| compound | space group | case | measured | functional | remark | result |
|---|---|---|---|---|---|---|
| Sr3MnSnO6 | R-3c | - | - | r2SCAN | - | net moment 0.00 μB/atom |
| HfWTi2Si4 | Pm | +1.5% biaxial strain in the (001) plane | - | PET-MAD-S 1.6 (machine-learned potential) | - | volume 15.2 Å³/atom |
| ScGa5N6 | Cm | - | - | LDA | - | mean electron mass 0.20 m_e |
| ordered In0.5Al0.5N | P3m1 | at 15 GPa | In0.5Al0.5N (alloy, wurtzite, P63mc): optical gap 2.56 eV (film, sputtered on sapphire, degenerate n-type 10^20-10^21 cm-3, Burstein-Moss shifted) | GW (G₀W₀@PBE) | - | calculated smallest direct gap 2.230 eV |
| Hf2ZrCN2 | I4/mmm | -2.4% biaxial strain in the (001) plane | - | WC | - | calculated band gap 0.00 eV |
| InF3 | R-3c | - | band gap 8.2 eV | GW (G₀W₀@PBE) | - | calculated band gap 7.43 eV |
| ordered Ga0.5Al0.5P | P-4m2 | - | - | PET-OMAD-S (machine-learned potential) | - | shear modulus (Hill average) 43.54 GPa; Young's modulus (Hill average) 110.7 GPa; elastic constant C11 148.1 GPa; elastic constant C12 32.45 GPa; elastic constant C13 61.09 GPa; elastic constant C33 120.2 GPa |
| η-Cu2In | P63/mmc | - | formation enthalpy -24 kJ/mol, or -0.0829 eV/atom (η) | PBEsol | - | energy of formation 0.07 eV/atom |
| WSTe | R3m | -0.5% biaxial strain in the (0001) plane | - | PBEsol | - | calculated smallest direct gap 1.345 eV |
| TaMo5N6 | C2/m | at 6 GPa | - | PBEsol | - | volume 9.8 Å³/atom |
| BaCO3 | R-3c | - | - | PBE0 | - | calculated band gap 6.90 eV |
| Fe2Co4ZnSi | R-3m | - | - | PET-OMat-S (machine-learned potential) | - | energy of formation -0.25 eV/atom |
| HfWO4 | P2_1 | +3.6% uniaxial strain along [100], other dimensions held | - | PBE | - | energy relative to the unstrained cell 14.63 meV/atom; uniaxial stress, positive in tension 11.74 GPa |
| HgZn5S4Se2 | Cm | +1.5% biaxial strain in the (001) plane | - | r2SCAN | - | longest distance from Hg to its first shell of neighbours 2.639 Å; strain normal to the (001) plane -0.951 % |
| Ti2CS2 | I4/mmm | at 6 GPa | - | PBE+D3(BJ) | doubtful | density of states within about 0.2 eV of the Fermi level 0.292 states/eV per atom |
| TiVGe2Si2 | F222 | +0.8% uniaxial strain along [100] | - | PET-OMAD-S (machine-learned potential) | - | energy relative to the unstrained cell 0.750 meV/atom; uniaxial stress, positive in tension 2.083 GPa |
| delafossite CuAlO2 | R-3m | - | - | PBEsol | - | mean electron mass 0.68 m_e |
| MoTe2 | - | two-dimensional crystal | - | HSE06 | - | ionization energy 5.23 eV |
| Ga3PAs2 | P3m1 | +0.5% biaxial strain in the (0001) plane | - | GFN1-xTB (tight binding) | - | energy relative to the unstrained cell 0.479 meV/atom; mean in-plane stress, positive in tension 0.618 GPa |
| Hf2TiN3 | C2/m | -3% uniaxial strain along [001] | - | WC | - | density of states within about 0.4 eV of the Fermi level 0.332 states/eV per atom; energy relative to the unstrained cell 12.60 meV/atom; uniaxial stress, positive in tension -12.57 GPa |
| V3PtZn8 | P4/mmm | - | - | r2SCAN | not the ground state | density of states within about 0.4 eV of the Fermi level 0.476 states/eV per atom; spin polarisation near the Fermi level -35.88 %; largest spin moment on one atom 1.784 μB |
| CuMnO2 | P-1 | +3% biaxial strain in the (001) plane | - | MACE-MPA-0 (machine-learned potential) | - | energy relative to the unstrained cell 11.47 meV/atom; mean in-plane stress, positive in tension 4.824 GPa |
| ordered Si1.5Ge0.5C | Cc | - | - | r2SCAN | - | calculated band gap 0.43 eV |
| InSn2NbO6 | P4/mmm | - | - | PBE | - | hole mass (harmonic mean over directions) 0.691 m_e |
| rock-salt ZrN | Fm-3m | +2% biaxial strain in the (001) plane | - | vdW-DF-cx | - | lowest optical phonon at the zone centre (negative if imaginary) 447.6 cm⁻¹ |
| proustite (Ag3AsS3) | - | +3% uniaxial strain along [0001], other dimensions held | - | PBEsol | - | hole mass (harmonic mean over directions) 0.532 m_e; energy relative to the unstrained cell 1.515 meV/atom; uniaxial stress, positive in tension 0.835 GPa |
| Mg3CdZn2O6 | P3m1 | -1% biaxial strain in the (0001) plane | - | SevenNet-l3i5 (machine-learned potential) | - | volume 12.9 Å³/atom |
| ordered MoS0.5Se1.5 | - | two-dimensional crystal, +1.6% biaxial strain in its plane | - | LDA | doubtful | hole mass (harmonic mean over directions) 4.481 m_e |
| YCoO3 | R3c | - | - | SevenNet-0 (machine-learned potential) | - | shear modulus (Hill average) 16.89 GPa; Young's modulus (Hill average) 44.13 GPa; elastic constant C11 106.2 GPa; elastic constant C12 73.79 GPa; elastic constant C13 14.67 GPa; elastic constant C33 28.37 GPa |
| ordered Sn0.375Si0.125Ge0.5 | Cm | -0.5% biaxial strain in the (001) plane | - | r2SCAN | - | volume 26.7 Å³/atom |
| zinc-blende GaAs | - | +6.75% shear strain between [110] and [001] | - | optB88-vdW | - | lowest optical phonon at the zone centre (negative if imaginary) 243.9 cm⁻¹ |
| YScInN3 | I4mm | +2% biaxial strain in the (100) plane | - | PET-OMAD-S (machine-learned potential) | without LO-TO splitting | top optical phonon 555 cm-1 |